Computed values

adsorbate-free monoclinic ZrO2(001) surface, ordered monolayer of the carboxylic acid C7H6O2 (R-COOH → RCOO* + H*, R = phenyl, H* on a surface anion) / optB88-vdW on rev-vdW-DF2 geometries (remark: not checked against measurements; the surface may rebuild to a lower form; a small difference, which magnifies errors; at one density or more, includes a rearrangement of the surface) / differential reaction energy per molecule from 2.48 to 3.73 molecules/nm² (negative = favorable) -2.6 eV
aminated (001)-oriented monoclinic HfO2 with surface densities of 3.8 nm⁻² for bridging NH2 and 3.8 nm⁻² for bridging OH, F atom (in F2N; bonded to N; F-N 1.39 Å) of reacted NF3 (split into F2N (on N) and F (on Hf)), at a coverage of 0.95/nm² / r2SCAN on r2SCAN+rVV10 geometries (remark: the surface is metastable, as it has a lower form; other products may be lower; less sure, as electrons probably drifted into a level that the hole pulls down) / final-state partial charge on F from Bader analysis, including the charge of the core hole 0.19 e / adsorbate Bader electron gain in the core-hole state (overstates charge transfer) 0.33
O vacancy near the interface of monoclinic HfO2(001) on amorphous SiO2, d_int = 0.6 Å (in a-SiO2, from interface #1) / TASK (remark: one site in one model; one charge is only metastable; the same calculation in HSE06 missed its lab check) / ε(-1/-2) − E_VBM (monoclinic HfO2) 5.88 eV
tetragonal strontium titanium oxide (space group I4/mcm), Ti-site Tc (Tc_{Ti}), total magnetic moment 3 μB for q = 0 and 2 μB for q = -1 / r2SCAN meta-GGA (remark: one charge would lose its carrier to a band; depends on the cell's size; may include a distortion of the host itself; such barriers missed their lab check, and real ones can be far lower) / classical electron capture barrier at charge 0 from the configuration coordinate diagram 0.14 eV / electron capture barrier from Marcus theory (initial charge state 0) 0.14 eV